Simulation summary

Formula  System  Method  Remark  Change in standard Gibbs free energy at 25 °C [kJ/mol]
aqueous conversion of [TeO2(OH)]⁻ (trigonal pyramidal, singlet) to [TeO(OH)3]⁻ (seesaw, singlet)  balanced by liquid water  LC-ωPBE-D3(BJ)/SMD//B3LYP-D4 with no outer waters  not checked against measurements  14.6
the aqueous conversion of [MoO2(H2PO4)2(H2O)2] (distorted octahedral, singlet, ligand bound by 2 phosphoryl O, protonated at phosphoryl O ×4) to [MoO2(H2PO4)(H3PO4)(OH)(H2O)] (octahedral, singlet, ligand bound by 2 phosphoryl O, protonated at phosphoryl O ×5)  balanced by liquid water; ligand, in any protonation state: phosphate  r2SCAN-D4/SMD//B3LYP-D4 with no outer waters  not checked against measurements  -15.9
the aqueous conversion of [In(C2H7NO)(H2O)4]³⁺ (octahedral, singlet, ligand bound by 1 alcohol OH and 1 amine N, protonated at coordinated alcohol O) to [In(C2H7NO)(H2O)5]³⁺ (octahedral, singlet, ligand bound by 1 amine N, protonated at alcohol O)  balanced by liquid water; ligand, in any protonation state: ethanolamine  LC-ωPBE-D3(BJ)/SMD//B3LYP-D4 with no outer waters  not checked against measurements  18.2
aqueous conversion of [Ce(SO4)2(OH)(H2O)5]²⁻ (dodecahedral, doublet, ligand bound by 2 sulfuryl O) to [Ce(SO4)2(OH)(H2O)3]²⁻ (pentagonal bipyramidal, doublet, ligand bound by 3 sulfuryl O)  balanced by liquid water; ligand, in any protonation state: sulfate  r2SCAN-D4/SMD//B3LYP-D4 with no outer waters  not checked against measurements; Ce's f orbital was held fixed, which can move it by several kJ/mol  -8.0
aqueous conversion of [Mn(C3H4N2)(OH)(H2O)4]⁺ (octahedral, sextet, ligand bound by 1 ring N, protonated at ring N) to [Mn(C3H3N2)(H2O)5]⁺ (octahedral, sextet, ligand bound by 1 ring N)  balanced by liquid water; ligand, in any protonation state: pyrazole  r2SCAN-D4/SMD//B3LYP-D4 with no outer waters  not checked against measurements  3.2
the aqueous conversion of [PbF(H2O)3]⁺ (distorted seesaw, singlet) to [PbF(H2O)2]⁺ (trigonal pyramidal, singlet)  balanced by liquid water  LC-ωPBE-D3(BJ)/SMD//B3LYP-D4 with no outer waters  not checked against measurements  -2.9
aqueous conversion of [Ge(H2SiO4)(OH)4]²⁻ (trigonal bipyramidal, singlet, ligand bound by 1 O, protonated at O ×2) to [Ge(H3SiO4)(OH)5]²⁻ (octahedral, singlet, ligand bound by 1 O, protonated at O ×3)  balanced by liquid water; ligand, in any protonation state: silicate  LC-ωPBE-D3(BJ)/SMD//B3LYP-D4 with no outer waters  not checked against measurements  9.4
aqueous conversion of [In(C3H2O4)(H2O)4]⁺ (octahedral, singlet, ligand bound by 2 carboxyl O) to [In(C3H3O4)(OH)(H2O)4]⁺ (octahedral, singlet, ligand bound by 1 carboxyl O, protonated at carboxyl O)  balanced by liquid water; ligand, in any protonation state: malonate  PBE0-D3(BJ)/SMD//B3LYP-D4 with no outer waters  not checked against measurements  14.7
aqueous conversion of [LaF3(OH)(H2O)3]⁻ (distorted capped trigonal prismatic, singlet) to [LaF3(OH)]⁻ (tetrahedral, singlet)  balanced by liquid water  PBE0-D3(BJ)/SMD//B3LYP-D4 with no outer waters  not checked against measurements  -21.0
the aqueous conversion of [WO2(C6H4NO2)(OH)(H2O)] (distorted octahedral, singlet, ligand bound by 1 carboxyl O and 1 ring N) to [WO2(C6H4NO2)(OH)] (trigonal bipyramidal, singlet, ligand bound by 1 carboxyl O and 1 ring N)  balanced by liquid water; ligand, in any protonation state: picolinate  r2SCAN-D4/SMD//B3LYP-D4 with no outer waters  not checked against measurements  19.2
the aqueous conversion of [CrF3(H2O)]⁻ (square planar, quintet) to [CrF3(H2O)2]⁻ (square pyramidal, quintet)  balanced by liquid water  ωB97M-V/SMD//B3LYP-D4 with no outer waters  not checked against measurements  4.2
aqueous conversion of [Ti(C10H12N2O8)(H2O)] (distorted pentagonal bipyramidal, singlet, ligand bound by 2 amine N and 4 carboxyl O) to [Ti(C10H12N2O8)(H2O)2] (dodecahedral, singlet, ligand bound by 2 amine N and 4 carboxyl O)  balanced by liquid water; ligand, in any protonation state: ethylenediaminetetraacetate  PBE0-D3(BJ)/SMD//B3LYP-D4 with no outer waters  not checked against measurements  27.9